Ge1 Sb2 Te4, nanosheet, ε_biax = -0.75% in plane
functional: HSE06@PBE
remark: doubtful
electron affinity: 3.76 eV

Cd1 O4 Sn3, nanosheet, uniaxial strain of +1% in the sheet plane, transverse to the shortest primitive vector
functional: LDA
remark: doubtful
electron affinity: 2.55 eV

Hf1 S1 Te1, nanosheet, ε_biax = +1% in plane
functional: r²SCAN
remark: doubtful
electron affinity: 4.55 eV

Pt3 S2 Se3 Te1, nanosheet, ε_biax = +2% in plane
functional: rSCAN
electron affinity: 4.51 eV

Bi1 S1 Sc1 Te2, nanosheet, ε_biax = +3% in plane
functional: GGA-PBE
remark: doubtful
electron affinity: 5.24 eV

S1 Se1 Sn1, nanosheet
functional: BLYP+SOC
remark: doubtful
electron affinity: 4.79 eV

WMoS3Se, sheet, -0.8% uniaxial strain in its plane, at right angles to a shortest lattice vector
functional: LDA
remark: doubtful
electron affinity: 4.45 eV

ordered GaSe₀.₅S₀.₅, nanosheet
functional: HSEsol
electron affinity: 3.52 eV

Ga1 Se1, nanosheet
functional: HSE06@PBE
electron affinity: 3.69 eV

Ge1 S2 Se2 Sn1, nanosheet, uniaxially strained by +2% along a shortest lattice vector, transverse dimensions unchanged
functional: GGA-PBEsol
electron affinity: 5.69 eV

PbPSe3, sheet
functional: BLYP
electron affinity: 4.32 eV

Ga1 Te1, nanosheet, ε_biax = -0.75% in plane
functional: HSE06@PBE
electron affinity: 3.61 eV

MoSTe, sheet, -1.5% biaxial strain in its plane
functional: LDA
remark: doubtful
electron affinity: 3.49 eV

Br1 Cl1 P2 Zr2, nanosheet
functional: r²SCAN
remark: doubtful
electron affinity: 3.94 eV

ordered Cd₀.₅Zn₀.₅Cl₂, nanosheet, ε_biax = +0.5% in plane
functional: GGA-PBE
electron affinity: 3.88 eV

O2 Pt1, nanosheet
functional: HSE06
electron affinity: 4.96 eV

S1 Se1 W1, nanosheet, uniaxial strain of +1% parallel to the shortest primitive vector
functional: HSE06@PBE
electron affinity: 3.45 eV

As1 Sb1 Se1 Te2, nanosheet
functional: GGA-PBE
remark: doubtful
electron affinity: 4.34 eV

MoSeTe, sheet, +1% biaxial strain in its plane
functional: HSE06@PBE
remark: doubtful
electron affinity: 3.82 eV

MoTe2, sheet
functional: GGA-PBE
electron affinity: 3.80 eV

Br1 Mo1 Te4, nanosheet, uniaxial strain of -1% in the sheet plane, transverse to the shortest primitive vector
functional: HSE06@PBE
electron affinity: 3.87 eV

S2 Zr1, nanosheet, uniaxial strain of +0.75% parallel to the shortest primitive vector
functional: PBE0@PBE
electron affinity: 4.47 eV

Hf2ZrS6, sheet
functional: HSE06@PBE
electron affinity: 4.79 eV

Ga4SeS3, sheet, +1.6% uniaxial strain in its plane, at right angles to a shortest lattice vector
functional: GGA-PBEsol
remark: doubtful
electron affinity: 3.91 eV

Br6 Gd1 Y1, nanosheet, ε_biax = -0.5% in plane
functional: GGA-PBE
electron affinity: 5.19 eV

As2 Te3, nanosheet, uniaxial strain of +1.5% parallel to the shortest primitive vector
functional: GGA-PBE
electron affinity: 4.10 eV

Bi1 S3 Sb1, nanosheet
functional: WC
remark: doubtful
electron affinity: 5.66 eV

Pb1 Sn1 Te2, nanosheet
functional: GGA-PBE
remark: doubtful
electron affinity: 3.38 eV

Br1 O1 Y1, nanosheet
functional: LDA
electron affinity: 2.89 eV

As2 Se2 Sn1 Te2, nanosheet
functional: LDA
remark: doubtful
electron affinity: 4.70 eV

Cu2 S2 Se2 W1, nanosheet
functional: LDA
remark: doubtful
electron affinity: 4.42 eV

Bi2 Ge1 S2 Te2, nanosheet, ε_biax = +1.5% in plane
functional: RPBE
remark: doubtful
electron affinity: 5.24 eV